Calculated properties

Compound  Space group  System  Theory  Remark  Result
WSe2  -  recoil event initiated on the tungsten sublattice, 2H stacking, CN = 6 (Se), 150-atom cell, 0 K, cell parameters from r2SCAN+rVV10, launched in the [-1 0.5 0.5 0.29] direction, 24° off the nearest bond, miss distance 1.0 Å from the Se atom 2.3 Å in front, one MD trajectory, 35.7 eV PKA  HSE06 on r2SCAN geometries  not checked against measurements  trajectory maximum of E_pot − E_pot(perfect crystal) 28.29 eV
OH on MnP-type RhSi(011) (axes b < a < c), Si termination, precovered with 12.6 Si per nm²  -  supercell area of 1.58 nm²  r2SCAN+rVV10//rev-vdW-DF2  the same calculation in rev-vdW-DF2 missed its lab check on clean surfaces; the surface itself rearranges; the layer rearranges into a higher form than its reference, and a lower one may exist; the search may have missed a lower arrangement of the layer  formation energy relative to H2O(g) and H2(g) -1.32 eV; change in E_ads with respect to the pristine surface (positive = less strongly bound) 0.03 eV
Ge  -  V_{Ge}–As_{Ge} complex, at the measured lattice, charge 0, spin 1/2, about Cs symmetry, nucleus: As with 3 Ge at 2.48 Å, part of the defect, 3.62 Å from the atom with the most spin  hybrid DFT (HSE06)  probably depends on the cell's size; sensitive to the k-mesh  quadrupole coupling constant e²qQ/h of ⁷⁵As -73.3 MHz; quadrupole asymmetry parameter 0.05; Voronoi spin population of the atom 0.006 electrons; p-projected spin magnetization within the atom's PAW sphere -0.001 electrons; integrated d spin density inside the atomic PAW sphere 0.001 electrons
breaking of the germanium-germanium bond in GeH(OH)2-GeH3 (a molecular model of germanium) by the NH2O⁻ ion in water  -  3 added explicit waters, c(etchant) = 1 mol/L, along the associative path  ωB97M-V/SMD//B3LYP-D4  this method missed its lab check  relative electronic energy of the pre-reactive complex (separated reactants set to zero) -61.1 kJ/mol; ΔE_elec of the first intermediate (adduct) vs. separated reactants -59.1 kJ/mol; TS2 electronic energy referenced to the free reactants (Ge-Ge bond-breaking step) 2.3 kJ/mol; electronic energy of the second intermediate (bond cleaved, new group on the central atom) relative to the separated reactants -14.4 kJ/mol; ΔE(TS3, H transfer) relative to isolated reactants 16.9 kJ/mol; ΔEel(separated reactants → product complex) -59.0 kJ/mol
AlN  -  O_{N}–O_{N} complex, charge -1, spin 1/2, about C1 symmetry, nucleus: Al with 1 O at 1.91 Å and 3 N at 1.93 to 1.98 Å, with the most spin  hybrid DFT (HSE06)  this charge is never the stable one; the isotropic part lacks core polarization  ²⁷Al isotropic hyperfine coupling constant 208 MHz; ²⁷Al anisotropic hyperfine constant b (A∥ = a + 2b) 15.2 MHz
a Ge dangling bond (backed by three O) with Sb in place of the Ge near the interface of GeO2 on Ge(001)  -  3.6 Å into the amorphous GeO2 from interface 2  hybrid DFT (HSE06)  one site in one model; shallow levels aren't counted  Fermi-level-independent charge state within the band gap of Ge 0.00 e
HfZrO4  P-1  Rh on Zr's site, an ordered alloy, in the growth that favours it most, with chemical potentials relative to the elements of -0.32 eV for Rh and -8.68 eV for Zr  r2SCAN with HSE06 band edges  not checked against measurements  formation energy at the VBM for charge state +2 -0.06 eV; formation energy at the VBM for charge state +1 0.53 eV; formation energy at the VBM for charge state 0 1.77 eV; formation energy at the VBM for charge state -1 3.75 eV; formation energy at the VBM for charge state -2 7.90 eV; formation energy at the VBM for charge state -3 11.88 eV
aqueous cleavage of the Si-O bond of Si-OH at a corner of the cube Si8O12, whose other corners bear H (a cluster model of SiO2) by HF  -  3 added explicit waters, c(etchant) = 1 mol/L, along the associative path  PBE0-D3(BJ)/SMD//B3LYP-D4  this method missed its lab check; the change with temperature is unreliable  log10 of the per-bond transition state theory rate in s⁻¹ at 80 °C in 1 M etchant 1.9
amorphous SiO2 with 4.1 OH/nm²  -  band of the C-C stretch of CH3 bonded to C (mixed with the rock of CH3 bonded to C; the higher in wavenumber of 2 such; 2 modes per cell) at the reacting site after the step O-H* + SiMe3(NEt2) → O-SiMe2(NEt2)* + CH4, 1.5 nm² surface cell  r2SCAN+rVV10  such values missed their lab check in r2SCAN+rVV10; one small patch, and a learned potential made the glass; the product may have lower forms  intensity-weighted band center in the harmonic approximation 1039 1/cm
amorphous Ga-Zn oxide (Ga:Zn = 2:1)  -  O atom (bonded to 3 Ga; 2.67 Å from the defect) at interstitial H (charge -1; as H on metal; nearest metals Zn at 1.6 Å, Ga at 1.9 Å, Ga at 2.9 Å, Ga at 2.9 Å and Ga at 3.0 Å)  HSE06 on r2SCAN geometries  such values missed their lab check; a learned potential made the glass; usually not the lowest form at this charge  ¹⁷O quadrupole coupling constant (C_Q) 5.51 MHz
gaseous Ga(OMe)2  -  name: dimethoxogallium  G0W0@ωB97X-D3(BJ)//ωB97X-D3(BJ)  not checked against measurements  binding energy of occupied level 1 counted down from the HOMO, degenerate levels counted once 8.4 eV; binding energy of occupied level 2 counted down from the HOMO, degenerate levels counted once 10.3 eV; binding energy of occupied level 3 counted down from the HOMO, degenerate levels counted once 10.5 eV; binding energy of occupied level 4 counted down from the HOMO, degenerate levels counted once 10.8 eV; binding energy of occupied level 5 counted down from the HOMO, degenerate levels counted once 11.2 eV; binding energy of occupied level 6 counted down from the HOMO, degenerate levels counted once 11.3 eV
clean p(2×2)-reconstructed Si0.5Ge0.5(100) surface with asymmetric dimers  -  F atom (in F5W; bonded to W, and to Si of the surface) of reacted WF6 (split into F5W (on Ge and Si) and F (on Si)), surface coverage 0.82 nm⁻²  r2SCAN ΔSCF on r2SCAN+rVV10 geometries  not checked against measurements; one random arrangement of the alloy; other products may be lower  F 1s binding-energy shift excluding final-state relaxation, relative to F bound to W in gaseous WF6 -0.25 eV
SiMe2Cl2 adsorbed on Si(111), with one H on each top Si atom  -  intact molecule, surface coverage 0.87 nm^-2  HSE06-D3//r2SCAN+rVV10  not checked against measurements  E_ads (negative for stable adsorption) -0.40 eV
t-HfO2 (001) slab in vacuum (P42/nmc, 6 cation layers)  -  indexed with a = 3.6 Å, b = 3.6 Å, c = 5.2 Å, 1 × (O → NH) per 25 Å² on each surface  HSE06 on r2SCAN+rVV10 geometries  not checked against measurements; the bare film is only metastable; it may have no barrier to the lower form; sensitive to the arrangement of H; only metastable  ΔIP vs. bare film (bulk VBM reference, mean of both surfaces) -1.03 eV
a bilayer of GaSe-type GaInS2 (S-In-Ga-S from the bottom) on HfSe2 in AbC CbbC stacking  -  sites lettered from the bottom, anions in capitals, strained to a common lattice  DFT (LDA)  not checked against measurements  energy relative to AbC AccA stacking 68.81 meV per unit cell; perpendicular distance between facing atomic planes of neighbouring layers 3.528 Å; electrostatic potential offset between vacuum plateaus (top minus bottom) 456.5 mV
bare Ni(111)  -  ordered monolayer of the carboxylic acid C5H10O2 (R-COOH → RCOO* + ½ H2, R = butyl), 4.81 molecules per nm², 1 per cell  rev-vdW-DF2  this kind of calculation missed its lab check  monolayer thickness (top atom of the uncoated surface to top atom of the molecules, excluding H) 7.1 Å